First-principles data

| Formula | System | Method | Remark | Effective coordination of O atoms | Average length of bonds to O [Å] |
|---|---|---|---|---|---|
| Ca/Mo co-doped tetragonal HfO2 (P42/nmc) with 3.12% Ca and 3.12% Mo on the cation sites | zero external stress, random alloy modelled by one Hf30CaMoO64 SQS | r2SCAN+rVV10 | - | 3.2 | 2.115 |
| tetragonal (P42/nmc) Hf0.5Zr0.5O2 with Ba on 6.25% of the cation sites and compensating vacancies on 3.12% of the O sites | clamped to the polar phase's (001) plane at 0% biaxial strain, in its own lowest orientation, one quasi-random Hf15Zr15Ba2O62 cell | r2SCAN+rVV10 | the tetragonal cell is distorted, and is tetragonal only on average | 3.3 | 2.141 |
| Al,Ta co-doped antipolar orthorhombic Pbca ZrO2 with 6.25% Al and 6.25% Ta on the cation sites | on a (001) polar-phase template at +2% epitaxial strain, in its own energetically favored orientation, one Zr28Al2Ta2O64 quasirandom configuration | r2SCAN+rVV10 | - | 3.3 | 2.133 |
| layered hexagonal (held flat) AlN with C on 2.08% of the anion sites and O on 2.08% of the anion sites | supercell of Al48CN46O, σij = 0 for all components | r2SCAN+rVV10 | - | 4.3 | 1.990 |
| ZnO in the flat-layer P6_3/mmc-type hexagonal structure (planarity imposed), with Li on 25% and Ga on 25% of cation sites | zero external stress, random alloy modelled by one Zn24Li12Ga12O48 SQS | r2SCAN+rVV10 | - | 4.2 | 1.980 |